First-principles data

When a (001)-oriented surface of MgCe (P4/mmm) (a half-occupied layer of Mg termination above Ce) is calculated with DFT-r2SCAN, the moment within spheres of topmost atoms (Ce) is 1.34 μB.